First-principles data

formula, system, method, remark, initial-state Ga 1s binding energy relative to the average for gallium in the defect-free film [eV], initial-state ΔBE(Ga 1s) vs. the same atom without the defect [eV]
amorphous In-Ga mixed oxide with a molar In-to-Ga ratio of 2:1, "Ga atom (neighbours O at 1.82, 1.86 and 1.90 Å; H at 1.53 Å; nearest metal In at 3.00 Å; 1.53 Å from the defect) at an O vacancy holding one H (charge -1; as H on metal; the missing O was bonded to 2 In and 2 Ga; nearest metals In at 1.6 Å, In at 2.0 Å, Ga at 2.2 Å, Ga at 3.0 Å and Ga at 3.3 Å)", DFT (r2SCAN), "not checked against measurements; a learned potential made the glass; it may ionize in a larger cell; metals trap two of the electrons, and in HSE06 such forms are almost never as stable as charge +1; includes a lasting rearrangement of the glass; without the cell's charged background, about 0.2 eV higher per unit of positive charge; with the core hole its sign may differ", -0.26, -0.22
amorphous In-Ga-Zn-O (In:Ga:Zn = 1:1:2), "Ga atom (bonded to 4 O; 3.84 Å from the defect) at an O vacancy (charge +2; the missing O was bonded to 4 Zn; nearest metals Zn at 2.2 Å, Zn at 2.5 Å, Zn at 2.6 Å, Ga at 3.3 Å and Ga at 3.6 Å)", DFT (r2SCAN), "not checked against measurements; a learned potential made the glass; without the cell's charged background, about 0.2 eV higher per unit of positive charge; with the core hole its sign may differ", -0.23, 0.04
amorphous In-Ga-Zn-O (In:Ga:Zn = 3:1:1), "Ga atom (bonded to 4 O; 3.51 Å from the defect) at interstitial H (charge -1; as a hydroxyl; nearest metals Zn at 2.3 Å, In at 2.4 Å, In at 2.5 Å, In at 3.0 Å and In at 3.2 Å)", DFT (r2SCAN), "not checked against measurements; a learned potential made the glass; it may ionize in a larger cell; metals trap two of the electrons, and in HSE06 such forms are almost never as stable as charge +1; without the cell's charged background, about 0.2 eV higher per unit of positive charge; with the core hole its sign may differ", 0.12, -0.06
amorphous InGaZnO4 of low density (4.75 g/cm³), "Ga atom (bonded to 4 O; 3.76 Å from the defect) at two interstitial H from a split H2 (charge 0; as one H on metal and a hydroxyl; the metals nearest to either H are Zn at 1.9 Å, In at 1.9 Å, Ga at 2.4 Å, In at 2.5 Å and Zn at 3.2 Å)", DFT (r2SCAN), not checked against measurements; a learned potential made the glass; with the core hole its sign may differ, 0.36, 0.30
amorphous Ga-Zn mixed oxide with a molar Ga-to-Zn ratio of 1:2, "Ga atom (bonded to 4 O; 3.99 Å from the defect) at interstitial H (charge +1; as a hydroxyl; nearest metals Zn at 2.2 Å, Ga at 2.5 Å, Zn at 2.5 Å, Zn at 2.9 Å and Ga at 3.0 Å)", DFT (r2SCAN), "not checked against measurements; a learned potential made the glass; without the cell's charged background, about 0.2 eV higher per unit of positive charge; with the core hole its sign may differ", -0.29, 0.02
amorphous In-Ga-Zn oxide (In:Ga:Zn = 1:4:1), "Ga atom (bonded to 5 O; to 4 O without the defect; 2.53 Å from the defect) at interstitial H (charge -1; as a hydroxyl; nearest metals Zn at 2.4 Å, Ga at 2.5 Å, Zn at 2.6 Å, Ga at 2.6 Å and In at 3.1 Å)", DFT (r2SCAN), "not checked against measurements; a learned potential made the glass; metals trap two of the electrons, and in HSE06 such forms are almost never as stable as charge +1; includes a lasting rearrangement of the glass; without the cell's charged background, about 0.2 eV higher per unit of positive charge; with the core hole its sign may differ", -0.03, -0.19
amorphous Ga-Zn oxide (Ga:Zn = 1:1), "Ga atom (bonded to 4 O; 2.98 Å from the defect) at an O vacancy (charge +2; the missing O was bonded to 2 Ga and 1 Zn; nearest metals Ga at 3.0 Å, Zn at 3.0 Å, Ga at 3.0 Å, Ga at 3.0 Å and Ga at 3.7 Å)", DFT (r2SCAN), "not checked against measurements; a learned potential made the glass; includes a lasting rearrangement of the glass; without the cell's charged background, about 0.2 eV higher per unit of positive charge; with the core hole its sign may differ", 0.32, -0.10
amorphous In-Ga-Zn-O (In:Ga:Zn = 3:2:1), "Ga atom (bonded to 5 O; to 4 O without the defect; 3.65 Å from the defect) at interstitial H (charge -1; as a hydroxyl; nearest metals Ga at 2.4 Å, Ga at 2.5 Å, In at 2.6 Å, In at 2.9 Å and Ga at 3.3 Å)", DFT (r2SCAN), "not checked against measurements; a learned potential made the glass; metals trap two of the electrons, and in HSE06 such forms are almost never as stable as charge +1; without the cell's charged background, about 0.2 eV higher per unit of positive charge; with the core hole its sign may differ", 0.19, -0.07
amorphous In-Ga oxide (In:Ga = 1:2), "Ga atom (bonded to 5 O; 3.33 Å from the defect) (the lower in shift of 2 such) at interstitial H (charge +1; as a hydroxyl; nearest metals Ga at 2.3 Å, Ga at 2.5 Å, Ga at 2.6 Å, In at 2.8 Å and In at 2.9 Å)", DFT (r2SCAN), "not checked against measurements; a learned potential made the glass; without the cell's charged background, about 0.2 eV higher per unit of positive charge; with the core hole its sign may differ", -0.23, 0.03
amorphous In-Ga mixed oxide with a molar In-to-Ga ratio of 1:5, "Ga atom (bonded to 4 O; 3.86 Å from the defect) at an O vacancy holding one H (charge +1; as H on metal; the missing O was bonded to 3 Ga; nearest metals Ga at 1.5 Å, Ga at 1.9 Å, Ga at 3.4 Å, Ga at 3.6 Å and Ga at 3.6 Å)", DFT (r2SCAN), "not checked against measurements; a learned potential made the glass; includes a lasting rearrangement of the glass; without the cell's charged background, about 0.2 eV higher per unit of positive charge; with the core hole its sign may differ", 0.54, 0.45
amorphous Ga-Zn mixed oxide with a molar Ga-to-Zn ratio of 2:1, "Ga atom (bonded to 4 O; 2.97 Å from the defect) at an O vacancy holding one H (charge +1; as H on metal; the missing O was bonded to 2 Ga and 1 Zn; nearest metals Ga at 1.7 Å, Zn at 1.8 Å, Ga at 3.0 Å, Zn at 3.3 Å and Ga at 3.5 Å)", DFT (r2SCAN), "not checked against measurements; a learned potential made the glass; without the cell's charged background, about 0.2 eV higher per unit of positive charge; with the core hole its sign may differ", 0.07, 0.21
amorphous In-Ga-Zn oxide (In:Ga:Zn = 1:1:4), "Ga atom (bonded to 4 O; 2.22 Å from the defect) at interstitial H (charge -1; as H on metal; nearest metals Zn at 1.6 Å, Ga at 2.2 Å, Ga at 2.6 Å, Ga at 3.0 Å and Zn at 3.1 Å)", DFT (r2SCAN), "not checked against measurements; a learned potential made the glass; usually not the lowest form at this charge; includes a lasting rearrangement of the glass; without the cell's charged background, about 0.2 eV higher per unit of positive charge; with the core hole its sign may differ", -0.08, -0.12